Cs3Tb2Br9 (space group R-3c), (10-11) surface by r2SCAN+rVV10 → surface energy σ 0.20 J/m^2
(100) tetragonal Ag₂ZnSiTe₄ surface (space group I-4) by r2SCAN+rVV10 (remark: perhaps lowered by a distortion) → surface energy σ 0.47 J/m^2
NdCo9Si4 (space group I4/mcm), (001) surface by DFT (r2SCAN) → surface energy σ 2.30 J/m^2
(111) cubic ZrTiCo₄ surface (space group F-43m) by DFT (r2SCAN) → surface energy σ 2.53 J/m^2
(131) orthorhombic LaAg₂Bi₂ surface (space group Cmcm) by r2SCAN+rVV10 → surface energy σ 0.87 J/m^2
(21-31) hexagonal Ta₅Si₃N surface (space group P6₃/mcm) by DFT (r2SCAN) → surface energy σ 2.35 J/m^2
CaCu2Sn2 (space group P4/nmm), (103) surface by DFT (r2SCAN) → surface energy σ 0.85 J/m^2
(110) triclinic Sr₄Hf₃SnO₁₂ surface (space group P-1) by DFT (r2SCAN) → surface energy σ 1.32 J/m^2